Simulation summary

[Boltzmann transport in two models of scattering (r2SCAN's bands fitted to HSE06's, with spin-orbit coupling)] monoclinic Zn₁₃Sb₁₀ (#5), temperature: 600, bands: hse06, doping: 19: two-signed S(600 K) = 32 μV K⁻¹